Simulation summary

Calculations on alpha-cristobalite beryllium difluoride (001) (P4₁2₁2) (film thickness 9.9 Å) with GGA-PBEsol yield a surface energy γ of 0.75 J/m2.
Calculations on BaCaY4O8 (F-43m) with WC yield a bulk modulus B of 116 GPa.
Calculations on the point defect Zr_{Cu} (site 1 of 2) in copper selenophosphate (Pmn2₁) (site fraction 1/12) with r²SCAN yield an a-axis lattice constant of 7.764 Å, a b of 6.603 Å, a unit-cell parameter c of 6.604 Å, a mean dopant-site bond length (CN = 4) of 2.573 Å and a relative variation of the volume per atom of 3.712 %.
With SevenNet-l3i5 (machine-learned potential), we obtain for Hf₂MnB₂ (101) (P4/mbm) (film thickness 8.7 Å) a surface energy γ of 2.94 J/m2.
With PBEsol+SOC, we obtain for the neutral point defect S_{Pd} in UPd₂S₄ (C2/c) (supercell size: 28 atoms) (remark: doubtful: the moment doesn't fit the electron count, so bands are partly filled on this k-mesh) a total spin magnetic moment of the cell of 6.407 μB, a largest on-site spin moment of 1.485 μB and a largest absolute orbital contribution to an atom's magnetic moment of 2.230 μB.
With MACE-MPA-0 (machine-learned potential), we obtain for V5Mo3 (P4/mmm) (remark: without LO-TO splitting) an ω_max(Γ) of 296 cm⁻¹.
With HSE, we obtain for the (010) surface of Ba3WO6 (C2/m) (9.1 Å film) an ionization potential of 5.71 eV.
Calculations on Ca₂BiF (001) (P2₁/c) (film thickness 10.3 Å) with GGA-PBEsol yield an ionization potential of 4.12 eV.
With B3PW91, we obtain for the point defect S_{Se} (site 3 of 4) in MgPb₂Se₃ (P3̄m1) (site fraction 1/18) a computed max. energy gap near EF of 1.089 eV and a computed electronic gap between occupied and empty levels of 1.089 eV.
Calculations on NbSi₄C₅ (I4̄m2) with r²SCAN yield an a-axis lattice constant of 3.124 Å and a unit-cell parameter c of 22.81 Å.
Calculations on CaNi4Si6 (I-42m) with r2SCAN+SOC yield a near-Fermi-level density of states (DOS, window half-width ≈ 0.4 eV) of 0.322 states/eV per atom.
With HISS, we obtain for Nb₂WMo₄ (100) (Fmm2) (film thickness 7.9 Å) a computed bandgap energy of 0.00 eV.